First-principles data

When the (001) surface of rock-salt AgCl [Fm-3m] (14.0 Å film) is calculated with HSE06@PBE, the computed direct gap Eg,dir is 3.842 eV. When bulk AgCl (Fm-3m) is measured, the smallest direct gap is 5.15 eV (single crystal, direct transition at zone centre). When a neutral N monovacancy (site 1 of 2) in Ta6CN2 [P312] (27-atom host supercell) is calculated with PBEsol, the average nearest-neighbor outward relaxation at the defect site is 0.009 angstrom and the displacement d_max of the most displaced host atom is 0.028 angstrom. We ran Stillinger-Weber (force field) on the (010) surface of Zn3S2Se [Imm2] (11.6 Å film) and found that its surface energy per unit area is 1.1 J/m^2. When the (001) surface of rock-salt InAs [Fm-3m] (8.6 Å film) is calculated with LDA, the DOS near EF (about ±0.2 eV) is 0.640 states/eV per atom. We ran LDA on the (101) surface of epsilon-TiH2 [I4/mmm] (5.0 Å film) and found that its vacuum work function is 4.5 eV. When In substituting for Ge (site 1 of 2) in Ge2SiN4 [Cc] (1 in 8) is calculated with PBEsol, the computed largest energy gap near the Fermi level is 2.233 eV and the computed energy separation between the highest filled and lowest empty states is 0.000 eV. When WMo2 [Fmmm] is calculated with PBE, the DOS near EF (about ±0.2 eV) is 0.565 states/eV per atom and the mean Fermi speed is 7.417 10⁵ m/s. When B substituting for Si in SnSiO4 [Pc] (1 in 4) is calculated with LDA, the lattice parameter along the a axis is 5.152 angstrom, the b-axis lattice constant is 8.145 angstrom, the cell length c is 3.974 angstrom, the average of the 4 shortest interatomic distances from the doping site is 1.470 angstrom and the change in cell volume per atom is -8.735 %. We ran PBEsol on the (11-20) surface of Ga5PAs4 [R3m] (7.9 Å film) and found that its surface energy per unit area is 0.7 J/m^2. When Sn3PbF8 [Pm-3m] is calculated with PET-MAD-S 1.6 (machine-learned potential), the bulk elastic modulus is 79 GPa. We ran r2SCAN on the (11-20) face of CSi3 [P3m1] (8.4 Å thick film) and found that its electron affinity χ is 4.5 eV. When the (100) face of CoNi2Si6 [Immm] (3.8 Å thick film) is calculated with PBEsol, the vacuum work function is 4.6 eV. We ran LDA on a sheet of HfZrS2Te2 [Pm] (2 layers) (remark: doubtful: the k-mesh, or the interpolation on it, may be too coarse) and found that its DOS near EF (about ±0.2 eV) is 0.211 states/eV per atom. When substitutional Sn on the Ga site (next to 3 As and 1 Sb) in In2Ga2As3Sb [R3m] (25% Sn substitution) is calculated with PBE+D3(BJ), the DOS near EF (about ±0.4 eV) is 0.142 states/eV per atom. When substitutional N on the O site in ordered Mg0.5Zn0.5O [R-3m] (1-in-14 replacement) is calculated with optB86b-vdW, the net spin magnetization integrated over the cell is 0.998 μB and the largest atomic spin magnetic moment is 0.335 μB. When ScAlO3 [R3c] is calculated with rigid-ion Morse (force field) (remark: without LO-TO splitting), the highest-frequency Γ mode without LO–TO splitting is 827 1/cm. When InGa3AlP2As3 [Cm] is calculated with PBEsol, the V/N is 23 A^3/atom. We ran LDA on the (100) face of VTiO4 [Cmmm] (6.5 Å thick film) (remark: doubtful) and found that its vacuum work function is 6.0 eV. We ran r2SCAN on the (110) face of RhNiAl2 [P4/mmm] (8.3 Å thick film) and found that its DOS near EF (about ±0.2 eV) is 0.438 states/eV per atom. When the (001) face of HfMoN2O2 [C2/m] (13.0 Å thick film) is calculated with WC (remark: doubtful: it includes the strain energy of another functional's geometry), the surface energy per unit area is 0.6 J/m^2. We ran LDA on substitutional Bi on the Se site in TaSe2 [P63/mmc] (1-in-16 replacement) (remark: doubtful: it includes the strain energy of another functional's geometry) and found that its substitutional energy is 1.9 eV. When CoNiAl2 [P21] is calculated with EAM (force field), the VRH shear modulus G is 75.54 GPa, the modulus of elasticity (Hill average) is 198.3 GPa, the Poisson's ratio (Voigt–Reuss–Hill average) is 0.312, the longitudinal wave speed cL in a polycrystal is 6.748 km s⁻¹, the transverse acoustic velocity vT in polycrystalline form is 3.524 km s⁻¹ and the Debye temperature from elastic wave velocities is 516.9 K. We ran revPBE on a neutral Sb-on-As antisite in Ge2SbAsTe5 [P3m1] (36-atom host supercell, chemical potentials taken from the elemental phases) (remark: doubtful: it includes the strain energy of another functional's geometry) and found that its energy of formation is -0.2 eV. When CoCuSn2 [P-3m1] is calculated with r2SCAN (remark: doubtful: it includes the strain energy of another functional's geometry), the formation energy from the elements is 0.1 eV atom⁻¹.